DFT results

compound; symmetry; theory; remark; result
InBe8Mg7S16; P2, monoclinic; r²SCANh; -; volume per atom 18.3 Å3/atom
Ti13Mg3C8; Pm-3m, cubic; r2SCAN meta-GGA; -; "shear modulus of elasticity 100 GPa; modulus of elasticity 242 GPa"
rutile GeO2; -; an optimally tuned hybrid (PBE-based); -; "tuned short-range Fock exchange fraction α 26.8 %; position variance ⟨r²⟩ − ⟨r⟩² of the tuning Wannier function 0.79 Å²"
InIrRuHf; F-43m, cubic; DFT (PBEsol); -; bulk modulus B 218 GPa
(102)-oriented Hf15Mg16PbN32 surface; P-4m2, tetragonal; r2SCAN meta-GGA; may be polar; E_surf 1.73 J m⁻²
In2AgRbO4; P-6m2, hexagonal; r2SCAN meta-GGA; -; theoretical bandgap 1.32 eV
NbHfO4; P-1, triclinic; SCAN; -; formation energy from the elements -3.24 eV per atom
(001)-oriented Ta4S surface; P4/nmm, tetragonal; r²SCAN+rVV10; -; E_surf 0.34 J m⁻²
(01-15)-oriented Os2WNb5 surface; R-3m, rhombohedral; r2SCAN meta-GGA; -; E_surf 3.09 J m⁻²
Al7Ge13Si4Te8; P3m1, trigonal; optB86b-vdW; -; formation energy from the elements -0.14 eV per atom
InYS2; P6_3/mmc, hexagonal; r²SCAN+rVV10; -; magnetic moment 0.00 μB/atom
SrBaOI2; C2/m, monoclinic; r2SCAN meta-GGA; -; volume per atom 34.4 Å3/atom